First-principles data

r²SCAN gives a regular C-C bond near the interface of SiO2 on the polar faces of 4H-SiC (model 4) (1.1 Å into the 4H-SiC from interface 1, the Si face, (0001), of 4H-SiC against SiO2, total charge 0, reaction: C-C + H2O → C-OH + H-C) (remark: one path at one site in one model; only H's modes are counted, with one too many at the saddle; not checked against measurements) a zero-point vibrational energy (ZPVE) correction to the forward barrier height, with H of -0.040 eV, a ZPE(TS) − ZPE(initial state), D isotope of -0.028 eV, a ΔZPE‡_rev (H) of -0.020 eV, a zero-point energy correction to the reverse barrier for deuterium of -0.014 eV, a zero-point energy correction to the reaction energy, with hydrogen of -0.020 eV and a reaction ZPE change, products minus reactants, with D of -0.014 eV.

r²SCAN predicts that near-interface Si dangling bond (back bonds: 2 N, 1 O) in Si$_2$N$_2$O on Si(001) (3.4 Å into the amorphous Si2N2O from interface 2, total charge 0, reaction: Si-H → bare Si + H on a nearby anion) (remark: one path at one site in one model; a route with other bond changes is lower; only H's modes are counted; not checked against measurements) has a zero-point vibrational energy (ZPVE) correction to the forward barrier height, with H of -0.015 eV, a ZPE(TS) − ZPE(initial state), D isotope of -0.011 eV, a ΔZPE‡_rev (H) of -0.053 eV, a zero-point energy correction to the reverse barrier for deuterium of -0.038 eV, a zero-point energy correction to the reaction energy, with hydrogen of 0.038 eV and a reaction ZPE change, products minus reactants, with D of 0.027 eV.

r²SCAN gives V_O near the a-SiO$_2$/a-InGaZnO$_4$ interface, model 2 (3.2 Å into the amorphous InGaZnO4 from interface 1, total charge +1, reaction: H in the O vacancy → the vacancy + H on a nearby anion) (remark: one path at one site in one model; only H's modes are counted; not checked against measurements) a zero-point vibrational energy (ZPVE) correction to the forward barrier height, with H of -0.059 eV, a ZPE(TS) − ZPE(initial state), D isotope of -0.042 eV, a ΔZPE‡_rev (H) of -0.160 eV, a zero-point energy correction to the reverse barrier for deuterium of -0.113 eV, a zero-point energy correction to the reaction energy, with hydrogen of 0.101 eV and a reaction ZPE change, products minus reactants, with D of 0.071 eV.

r²SCAN predicts that a Si dangling bond (backed by one Ge, one O and one Si) near the interface of HfO2/SiO2 on Si0.75Ge0.25(001) strained to Si (0.6 Å into the Si0.75Ge0.25 from interface 1, the upper (001) face of Si0.75Ge0.25 against SiO2, total charge 0, reaction: Si• + HF → Si-F + H) (remark: one path at one site in one model; the released atom ends up bonded, not free; the reactants have a lower arrangement; only H's modes are counted, with one too many at the saddle; not checked against measurements) has a zero-point vibrational energy (ZPVE) correction to the forward barrier height, with H of -0.123 eV, a ZPE(TS) − ZPE(initial state), D isotope of -0.087 eV, a ΔZPE‡_rev (H) of -0.010 eV, a zero-point energy correction to the reverse barrier for deuterium of -0.007 eV, a zero-point energy correction to the reaction energy, with hydrogen of -0.113 eV and a reaction ZPE change, products minus reactants, with D of -0.080 eV.